Simulation summary

ScCl3·6H2O (P21/c, no. 14) was studied in r2SCAN+rVV10, where its shortest O–H distance equals 0.98 Å, its shortest H–Cl distance equals 2.07 Å and its shortest Sc–O distance equals 2.12 Å. Within r²SCAN, Ba6RhP (R-3) is found to have a shortest Ba–Rh distance of 3.12 Å and a shortest Ba–P distance of 3.21 Å. BaMn2FeSi2O9 (C2, no. 5) was studied in r2SCAN+U, where its number of 5p electrons per barium atom in filled states equals 5.9, its mean energy of the filled barium 5p states measured from the valence band edge equals -11.38 eV, its number of 3d electrons per manganese atom in filled states equals 5.0, its mean energy of the filled manganese 3d states measured from the valence band edge equals -3.15 eV, its number of 3d electrons per iron atom in filled states equals 5.7 and its mean energy of the filled iron 3d states measured from the valence band edge equals -6.22 eV. Within r²SCAN, TbCo3Ga2 (P6/mmm) is found to have a mean Bader charge on terbium atoms of 1.53 e, a mean Bader charge on cobalt atoms of -0.41 e and a mean Bader charge on gallium atoms of -0.14 e. Within r²SCAN, Ba3Pd3Zn (C2/m, no. 12) is found to have a formation enthalpy of -0.55 eV atom⁻¹. Within r²SCAN, LaScMg4 (Cm, no. 8) is found to have a La 5d partial density of states at the Fermi level per eV per La atom of 1.15, a La 4f partial density of states at the Fermi level per eV per La atom of 0.11 and a Sc 3d partial density of states at the Fermi level per eV per Sc atom of 1.28. Within r²SCAN, Hf2FeAl (P4/mmm) is found to have a plasma frequency ωp of 2.90 eV, a Fermi-surface rms average of vF of 3.34 ×10⁵ m/s, a product of resistivity and mean free path of 21.4 ×10⁻¹⁶ Ω m², a plasma frequency along the direction where it is lowest of 2.12 eV, a maximum Drude plasma frequency of 3.22 eV and a best-axis ρλ of 17.9 ×10⁻¹⁶ Ω m². Sc5Ga2Ge2 (Cmce, no. 64) was studied in r²SCAN, where its ε2 at 3 eV excluding the intraband (Drude) term equals 11 and its ε2 at 5 eV excluding the intraband (Drude) term equals 9.2. Within r²SCAN, YGa3Al2 (C2/c, no. 15) is found to have a perceptual lightness L* of 86, an a* (CIELAB colour) of 0.00, a color parameter b* of 0.00 and a C* value in CIELAB color space of 1. Within r²SCAN, YMn2Si2C (P4/mmm, no. 123) is found to have an elastic constant C11 of 278 GPa, an elastic constant C12 of 49.1 GPa, an elastic constant C13 of 51.1 GPa, an elastic constant C33 of 260 GPa, an elastic constant C44 of 82.5 GPa and an elastic constant C66 of 93.9 GPa. praseodymium oxysulfide (P-3m1, no. 164) was studied in r²SCAN, where its basal-plane hole effective mass equals 1.1 m0 and its mh* along c equals 3.2 m0. telluronevskite (Bi3TeSe2) was studied in r2SCAN+rVV10, where its average volume of bismuth atoms by Bader partitioning equals 28.7 Å³, its average volume of tellurium atoms by Bader partitioning equals 40.9 Å³ and its average volume of selenium atoms by Bader partitioning equals 31.4 Å³.